Simulation summary

hydroxylated (111) facet of bixbyite-structured In₂O₃ with 3.4 bridged OH groups/nm², band of the O-H stretch of OH bonded to three In (one mode per cell) at the reacting site before the step O-H* + MoO2Cl2 → O-MoO2Cl* + HCl, 1.8 nm² cell by PBEsol (remark: not checked against measurements) => infrared band strength per cell for out-of-plane polarisation 17 km/mol